Computed values

According to DFT-r2SCAN, interstitial O at the Σ5 (310)[001] symmetric tilt grain boundary in fcc Cu (O boundary coverage Γ = 1/(0.20 nm²), extension normal to the boundary at 0 K with the in-plane lattice clamped, bicrystal with 40 sites, least width 3.6 Å and 12 Å between adjacent boundaries) (remark: not checked against measurements) has a last normal stress before it first gives way of 10.6 GPa.